We ran MACE-MPA-0 (machine-learned potential) on LiNbSO in Pmm2 and found that its lowest zone-center optical phonon frequency (negative if imaginary) is 152.3 cm-1. When MoSi2-type Al2Os (under biaxial strain of -0.8% in the (001) plane) is calculated with GGA-PBE, the lowest zone-center optical phonon frequency (negative if imaginary) is 250.6 cm-1. We ran PET-MAD-S 1.6 (machine-learned potential) on HfN4Nb2Ti in Pmm2, no. 25 and found that its lowest zone-center optical phonon frequency (negative if imaginary) is -115.7 cm-1. We ran PBE+D3(BJ) on Al4Te2SeS in P3m1 (+1.6% biaxial strain in the (0001) plane, other dimensions held) and found that its lowest zone-center optical phonon frequency (negative if imaginary) is 21.28 cm-1. We ran SevenNet-0 (machine-learned potential) on Ti2MnOs in Fm-3m (at 6 GPa) and found that its lowest zone-center optical phonon frequency (negative if imaginary) is 120.8 cm-1. We ran GFN1-xTB (tight binding) on AsIn7P6 in Cm, no. 8 and found that its lowest zone-center optical phonon frequency (negative if imaginary) is 35.02 cm-1. When Al2PtTi in Fm-3m, no. 225 is calculated with EAM (force field), the lowest zone-center optical phonon frequency (negative if imaginary) is 119.4 cm-1. When CsCl-type RuSi in Pm-3m, no. 221 (under uniaxial strain of -3% in the [110] direction) is calculated with PET-MAD-S 1.6 (machine-learned potential), the lowest zone-center optical phonon frequency (negative if imaginary) is 206.5 cm-1. We ran EAM (force field) on Ni2Pt in P-3m1, no. 164 and found that its lowest zone-center optical phonon frequency (negative if imaginary) is 82.01 cm-1. When cubic Laves phase Pd2Sr is calculated with GGA-PBE, the lowest zone-center optical phonon frequency (negative if imaginary) is 78.80 cm-1. We ran GGA-PBEsol on AuSn3 in Pm-3m, no. 221 and found that its lowest zone-center optical phonon frequency (negative if imaginary) is 36.23 cm-1. We ran GGA-PBEsol on chalcopyrite LiInTe2 in I-42d (+1.5% biaxial strain in the (001) plane) and found that its lowest zone-center optical phonon frequency (negative if imaginary) is 40.62 cm-1. We ran Tersoff (force field) on ZnO in F-43m (+1.8% shear strain between [001] and [110]) and found that its lowest zone-center optical phonon frequency (negative if imaginary) is 660.5 cm-1. When TaW2Zr in P2/m, no. 10 is calculated with SevenNet-0 (machine-learned potential), the lowest zone-center optical phonon frequency (negative if imaginary) is 50.00 cm-1. We ran Stillinger-Weber (force field) on Cd3Hg2S3Se2 in R3m, no. 160 (under biaxial strain of -1% in the (0001) plane) and found that its lowest zone-center optical phonon frequency (negative if imaginary) is 35.30 cm-1. When As4Ru in P21/c, no. 14 is calculated with PET-MAD-S 1.6 (machine-learned potential), the lowest zone-center optical phonon frequency (negative if imaginary) is 107.6 cm-1. We ran SevenNet-l3i5+D3(BJ) (machine-learned potential) on AgBr4Li3 in R-3m, no. 166 and found that its lowest zone-center optical phonon frequency (negative if imaginary) is 35.73 cm-1. We ran DFT-LDA on wurtzite CdSe in P63mc (+1.5% shear strain between [11-20] and [1-100]) and found that its lowest zone-center optical phonon frequency (negative if imaginary) is 33.08 cm-1. We ran Stillinger-Weber (force field) on Zn2SSe in R3m and found that its lowest zone-center optical phonon frequency (negative if imaginary) is 98.04 cm-1. We ran PET-OMat-S (machine-learned potential) on Al2AsInSb2 in Imm2, no. 44 and found that its lowest zone-center optical phonon frequency (negative if imaginary) is 57.48 cm-1. We ran WC on alpha-LiAlO2 in R-3m (+0.5% biaxial strain in the (0001) plane) and found that its lowest zone-center optical phonon frequency (negative if imaginary) is 257.6 cm-1. When Fe2O6PbSn in R3, no. 146 is calculated with PET-OMat-S (machine-learned potential), the lowest zone-center optical phonon frequency (negative if imaginary) is 84.32 cm-1. When AsBrNa4 in I4/mmm, no. 139 (under biaxial strain of -1% in the (001) plane) is calculated with GGA-PBE (remark: doubtful), the lowest zone-center optical phonon frequency (negative if imaginary) is -37.47 cm-1. When C2SbTa in P3m1, no. 156 is calculated with PET-MAD-S 1.6 (machine-learned potential), the lowest zone-center optical phonon frequency (negative if imaginary) is 35.95 cm-1.